Computed values

PET-OMAD-S (machine-learned potential) gives a substitutional As impurity at the C site (next to 3 Nb and 1 Si) in NbMo2SiC4 [P3m1] (sublattice concentration 1/16) a substitution energy of 0.44 eV.

SCAN+rVV10 predicts that a substitutional Zr impurity at the Sn site in Ca2SnO4 [Pbam] (sublattice concentration 1/4) (remark: doubtful: it includes the strain energy of another functional's geometry) has a substitution energy of -5.36 eV.

LDA gives a substitutional Bi impurity at the Si site in ordered MgGe0.5Si0.5N2 [Pmn21] (sublattice concentration 1/4) (remark: doubtful: it includes the strain energy of another functional's geometry) a substitution energy of 6.92 eV.

optB88-vdW predicts that Sn substituting for Ge in Ti5Ge3 [P-31m] (1 in 18) (remark: doubtful: it includes the strain energy of another functional's geometry) has a substitution energy of 1.12 eV.

OFR2 predicts that a substitutional Mn impurity at the Nb site in L12 NbRu3 (sublattice concentration 1/8) (remark: doubtful: it includes the strain energy of another functional's geometry) has a substitution energy of 1.23 eV.

PET-MAD-S 1.6 (machine-learned potential) predicts that a substitutional Cl impurity at the Te site (site 1 of 3) in Zr5Te6 [P-3m1] (sublattice concentration 1/18) has a substitution energy of -0.29 eV.

r²SCAN gives As substituting for P (4-fold site) in MgP4 [P-1] (1 in 24) a substitution energy of 0.23 eV.

r²SCAN+D3(BJ)-ATM gives a substitutional Y impurity at the La site (8-fold site) in monoclinic La2SiO5 (sublattice concentration 1/8) (remark: doubtful: it includes the strain energy of another functional's geometry) a substitution energy of 0.16 eV.

SCAN+rVV10 predicts that a substitutional S impurity at the O site (next to 2 Sn) in Ba3ScSn2O9 [P-3m1] (sublattice concentration 1/18) (remark: doubtful: it includes the strain energy of another functional's geometry) has a substitution energy of 3.20 eV.

LDA predicts that a substitutional Te impurity at the S site (site 2 of 3) in wurtz-stannite Cu2MnSiS4 (sublattice concentration 1/16) (remark: doubtful: it includes the strain energy of another functional's geometry) has a substitution energy of 1.76 eV.

revTPSS gives a substitutional S impurity at the Te site in PbCdSeTe [R3m] (sublattice concentration 1/7) (remark: doubtful: it includes the strain energy of another functional's geometry) a substitution energy of -0.15 eV.

PBEsol predicts that a substitutional Sr impurity at the Cs site (site 2 of 3) in ordered Cs1.5K0.5S [P-4m2] (sublattice concentration 1/12) has a substitution energy of 0.26 eV.

PET-OMAD-S (machine-learned potential) predicts that a substitutional I impurity at the Se site (site 3 of 5) in ordered GeS0.125Se0.875 [Pm] (sublattice concentration 1/14) (remark: doubtful: it includes the strain energy of another functional's geometry) has a substitution energy of 0.39 eV.

HSE06 predicts that Te substituting for Br (site 2 of 2) in FeZrBr6 [C2/m] (1 in 24) (remark: doubtful: it includes the strain energy of another functional's geometry) has a substitution energy of 2.41 eV.

N12 predicts that a substitutional Ir impurity at the Co site (next to 6 Co) in TiTa3Co7Cu [P3m1] (sublattice concentration 1/21) (remark: doubtful: it includes the strain energy of another functional's geometry) has a substitution energy of -0.23 eV.

LAK gives a substitutional Na impurity at the K site in elpasolite K2LiAlH6 (sublattice concentration 1/8) a substitution energy of 0.45 eV.

LDA gives a substitutional Zn impurity at the Li site in Li2CuAs [P-3m1] (sublattice concentration 1/36) (remark: doubtful: it includes the strain energy of another functional's geometry) a substitution energy of 1.71 eV.

PBEsol gives a substitutional Ga impurity at the Co site (next to 8 Fe and 4 Pt) in Fe6Co3Pt4Ni3 [Cmmm] (sublattice concentration 1/6) a substitution energy of -0.83 eV.

LDA predicts that Hf substituting for Nb in TaNb2Mo5 [I4/mmm] (1 in 8) (remark: doubtful: it includes the strain energy of another functional's geometry) has a substitution energy of 0.11 eV.

LDA predicts that a substitutional B impurity at the Ge site in LiNbO3-type ZnGeO3 (sublattice concentration 1/8) (remark: doubtful: it includes the strain energy of another functional's geometry) has a substitution energy of 0.78 eV.

PET-OMat-S+D3(BJ) (machine-learned potential) predicts that Al substituting for Ge (site 4 of 5) in Ge15Si [Fmm2] (1 in 30) has a substitution energy of 0.34 eV.

rVV10 gives a substitutional Li impurity at the Sn site in Pb3SnSe2Te2 [P4mm] (sublattice concentration 1/4) a substitution energy of -0.64 eV.

r²SCAN gives a substitutional vanadium impurity at the Ti site in TiW2 [Fd-3m] (sublattice concentration 1/8) a substitution energy of 1.08 eV.

PBEsol predicts that a substitutional Sb impurity at the Hg site (site 2 of 2) in CuHgSeBr [Pmma] (sublattice concentration 1/8) (remark: doubtful) has a substitution energy of 1.54 eV.